Simulation summary

HSE06-D3(BJ)//r²SCAN+rVV10 run on clean Si(001)-(2×1) capped with a single atomic layer of Ge, neutral Al atom on Si's site, 2.36 nm² cell (remark: r2SCAN+rVV10 missed its lab check; its electronic state is in doubt; may include the trapping of the dopant's carrier) finished: segregation energy from the ninth to the second atomic layer, negative if favourable = -0.76 eV, segregation energy from the ninth to the third atomic layer (between the dimer rows), negative if favourable = -0.30 eV, segregation energy from the ninth to the third atomic layer (under a dimer row), negative if favourable = -0.72 eV, E_seg, 9th → 4th layer, between dimer rows (negative if favorable) = -0.23 eV, layer-9-to-layer-4 segregation energy, beneath-dimer-row position, negative values favour segregation = -0.31 eV, energy change on moving the atom from the ninth to the sixth layer = -0.06 eV